DFT results

With HSE, we obtain for the (Sc_Al + Be_Al) complex in wurtzite AlN (charge 0, spin 1/2, about C1 symmetry, nucleus: N with 4 Al at 1.89 to 1.90 Å, 2.88 Å from the atom with the most spin) an isotropic hyperfine parameter A_iso of ¹⁴N of 3.80 MHz, a nitrogen-14 anisotropic hyperfine parameter (A∥ − a)/2 of 2.53 MHz, a ¹⁴N nuclear quadrupole coupling constant of 0.20 MHz, a η of 0.54, a Voronoi atomic spin population ρ of 0.043 electrons and an integrated s spin density inside the atomic PAW sphere of 0.002 electrons.
Calculations on a Zn atom (bonded to 4 O at 1.92 to 2.02 Å) in amorphous Ga-Zn oxide (Ga:Zn = 1:2) (defect-free, quenched sample 7) with HSE06 on r²SCAN geometries (remark: such values missed their lab check; a learned potential made the glass) yield a zinc-67 quadrupolar coupling C_Q of 23.1 MHz.
With DD-r²SCAN, we obtain for the (S_O + Li_Ga) complex in beta-Ga₂O₃ (most stable configuration of each charge state) (remark: not checked against measurements) a relaxation volume in charge state 0 of 7.4 Å^3, a strain derivative of the formation energy in charge state 0 under tensile biaxial strain in the (001) plane of -85 meV/% and a formation energy change per unit tensile strain under [100] uniaxial stress, defect charge 0 of -51 meV/%.
With rev-vdW-DF2, we obtain for the band of the antisymmetric C-H stretch of CH2 bonded to C and N (mixed with the antisymmetric C-H stretch of CH3 bonded to N; one mode per cell) at the reacting site after the step (O)2Hf(NEtMe)2* + H2O → (O)2Hf(NEtMe)(OH)* + HNEtMe (earlier: Hf(NEtMe)4 binds at O-H and loses NEtMe as HNEtMe, then the grafted group loses NEtMe as HNEtMe to another O-H) on amorphous SiO₂ surface with 4.1 OH groups per nm² (cell covering 1.5 square nanometres) (remark: such values missed their lab check in r2SCAN+rVV10; one small patch, and a learned potential made the glass; the product may have lower forms) an ω_harm of 2937 1/cm.
With RPBE-D3//r²SCAN+rVV10, we obtain for dicobalt hexacarbonyl tert-butylacetylene adsorbed on bare Si(100), with buckled dimers (p(2×2)) (molecular adsorbate, areal density 0.42 nm⁻²) (remark: the same calculation in r2SCAN+rVV10 missed its lab check; partly dissociated, with a bond stretched by over 18%) an adsorption energy E_ads (negative = exothermic) of -2.90 eV.
With r²SCAN, we obtain for a periodically ordered alloy containing 1 Cr_Cu per 16 Cu lattice sites in Cu in No. 225 (neutral Im-3m Cu₁₅Cr cell, [110] uniaxial tensile loading, all other stresses relaxed to zero) a true tensile stress σ at ε = 1% of 1.41 GPa, a true tensile stress σ at ε = 2.5% of 3.08 GPa, a true tensile stress σ at ε = 5% of 4.71 GPa, a true tensile stress σ at ε = 6.2% of 5.02 GPa, a true tensile stress σ at ε = 7.5% of 5.07 GPa and a true tensile stress σ at ε = 8.1% of 5.03 GPa.
Calculations on a periodically ordered alloy containing 1 Ag_W per 16 W lattice sites in W in No. 229 (uncharged W₁₅Ag ordered cell, symmetry Pm-3m) with r²SCAN (remark: good to about 1 Å³) yield a misfit volume per Ag solute atom with respect to the pure host of 1.2 Å^3.
With r²SCAN on r²SCAN+rVV10 geometries, we obtain for an unsupported 6-cation-layer (010) slab cleaved from ferroelectric o-ZrO₂ (Pca21) (polar axis c, bare 2×1 supercell (54 Å²), 1 La_Zr and 1 H_i in the second cation layer) (remark: not checked against measurements) a ΔE_sol (host + hexagonal La₂O₃ + H₂O → doped host + monoclinic ZrO₂) of -0.934 eV per La and a ΔE_vac(doped) − ΔE_vac(undoped) with ΔE_vac taken as dopant-side face minus far face of -0.07 eV.
With r²SCAN+rVV10, we obtain for SiF₄ on Ge(100)-(2×1) bearing an OH–H pair on every dimer in the same-side (non-alternating) arrangement along the row (molecular adsorbate, areal density 0.78 nm⁻²) a min. d(Si–O), adsorbate Si to surface O of 1.88 Å, a min. d(H···F), H-bond with surface O-H as the donor of 2.05 Å and a largest adsorption-induced change in Si-F bond length of 0.065 Å.
Calculations on an O atom (neighbours Zn at 1.98 Å (which has 3 O), Zn at 1.99 Å (4 O), Zn at 2.02 Å (4 O), In at 2.30 Å (6 O); 2.33 Å from the defect) at an O vacancy holding one H (charge +1; as H on metal; the missing O was bonded to 4 Zn; nearest metals Zn at 1.9 Å, Zn at 1.9 Å, Zn at 1.9 Å, Zn at 2.2 Å and Ga at 3.4 Å) in amorphous In-Ga-Zn oxide (In:Ga:Zn = 5:1:6) with HSE06 ΔSCF on r²SCAN geometries (remark: not checked against measurements; a learned potential made the glass; without the cell's charged background, about 0.2 eV higher per unit of positive charge) yield an O 1s core-level shift (CLS) from the mean O binding energy in the pristine film of 0.42 eV.
With LC-ωPBE-D3(BJ)/SMD//B3LYP-D4, we obtain for silicon–oxygen bond rupture by HF₂⁻ together with NH₄⁺ in water for the Si(CH₃)(OH)₂–OSi(OH)₃ cluster representing a low-k organosilicate (associative mechanism, 3 additional explicit waters, preformed etchant complex at 1 mol/L) (remark: this method missed its lab check) a Gibbs energy change ΔG for forming the prereaction complex from the separated reactants at 25 °C of 5.1 kJ/mol, a relative Gibbs free energy of TS1 (Si-F bond forming and 2 H transfers, 25 °C, separated reactants set to zero) of 57.6 kJ/mol, a free energy of intermediate 1 (adduct) at 25 °C with respect to the separated reactants of 32.4 kJ/mol, a ΔG of TS2 vs. separated reactants (H transfer, 25 °C) of 47.3 kJ/mol, a free energy of intermediate 2 (an adduct) with respect to the isolated reactants at 25 °C of 41.2 kJ/mol and a free energy of the H-transfer transition state TS3 relative to the isolated reactants at 25 °C of 53.4 kJ/mol.
Calculations on the (Ge_Zr + Ge_Zr) complex in monoclinic ZrO₂ in No. 14 (charge -2, atom: Ge with 6 O at 1.86 to 2.25 Å, part of the defect) with HSE06 ΔSCF on r²SCAN geometries (remark: such values missed their lab check) yield a ΔEB(Ge 2p) relative to Ge_Zr (q = 0) of -0.42 eV.
With PBEsol on HSE06 geometries, we obtain for a Ga dangling bond (backed by three N) (charge 0; spin moment 1 μB; 0.7 Å into the GaN from the interface; nearest its centre are Ga at 0.0 Å, N at 2.0 Å and N at 2.0 Å) in a stack of SiO₂-on-GaN heterostructure with (11̄00) substrate orientation (remark: atoms' shifts narrowly missed their lab check; one small model of the interface) an average initial-state O 1s BE shift due to the defect for 2 atoms 3.2 Å from its center of 0.11 eV, an average initial-state Ga 2p BE shift due to the defect for 2 atoms 3.3 Å from its center of 0.02 eV and an initial-state contribution to the defect-induced N 1s binding-energy shift of an atom 3.4 Å from the defect's center of 0.02 eV.
Calculations on the reaction SiH3N(CH3)2* → SiH2N(CH3)2* + H* on Si-terminated tetragonal MoSi2(112) precovered with 14.5 F per nm² (1.24 nm² cell) with harmonic transition-state theory on rev-vdW-DF2 (remark: this method missed its lab check on clean surfaces' barriers; the layer has a lower arrangement that the search missed; the barrier may be too high, as the path starts above the reactants' lowest state; the surface itself rearranges; the layer rearranges into a higher form than its reference, and a lower one may exist; may include a further rebuilding of the surface; may be too fast, as any rise to the separated fragments isn't counted) yield a log10 of the unblocked reaction probability per gas-surface encounter at 300 °C (no blocking by the layer) of -9.4.
With GGA-PBEsol, we obtain for the step running along the [001] direction on the (110) facet of Rh in No. 225 (vicinal (430), 9.3 Å terraces, step height 1 ML, no reconstruction, avg. over Rh sites with CN = 7 for r_cut = 3.20 Å) a displacement u⊥ from the bulk lattice site (normal to the vicinal plane, positive outwards) of -0.11 Å, an average bond length change relative to bulk of -2.2 % and a centre of the occupied d band (εd − EF) of -2.41 eV.
With PBEsol ΔSCF on r²SCAN+rVV10 geometries, we obtain for a Mo atom (bonded to 4 N, and to 2 O of the surface) of intact adsorbed Mo(NtBu)2(NMe2)2 on OH-terminated m-HfO₂(1̄11) (terminal OH: 2.3 nm⁻², bridging OH: 2.3 nm⁻²) (adsorbed at a surface density of 0.57 × 10¹⁴ per cm²) (remark: not checked against measurements; less sure for a transition metal in a compound) a core-level Mo 3d5/2 binding-energy shift (relative to Mo bonded to 4 N in gaseous Mo(NtBu)2(NMe2)2) of 0.19 eV.